DFT results

At the linear response in r²SCAN level, Mo2BC (space group Cmcm, #63) shows a λep (r2SCAN) of 0.99.
At the linear response in r²SCAN level, TiTa2Mo (space group Immm, #71) shows a λep (r2SCAN) of 0.66.
In experiments on Pt (Fm-3m), the electron–phonon coupling constant is 0.6 (empirical, from tunnelling, Tc and specific heat). According to linear response in r²SCAN, fcc Pt has a λep (r2SCAN) of 0.61.
At the linear response in r²SCAN level, HgSb2 (space group P-3m1, #164) shows a λep (r2SCAN) of 0.78.
According to linear response in r²SCAN, LaTc2Ge2 (space group C2/m, #12) has a λep (r2SCAN) of 0.45.
According to linear response in r²SCAN, Nb3AlC2 (space group P63/mmc, #194) has a λep (r2SCAN) of 0.40.
According to linear response in r²SCAN, CaY2Pd3Al3 (space group Amm2, #38) has a λep (r2SCAN) of 0.46.
According to linear response in r²SCAN, LaScZn4 (space group P6/mmm, #191) has a λep (r2SCAN) of 0.52.
According to linear response in r²SCAN, rock-salt GaTe has a λep (r2SCAN) of 0.74.